Computed values

DFT-r2SCAN predicts that Al3Sr2O6F (P-1) has a bulk modulus of 87 GPa.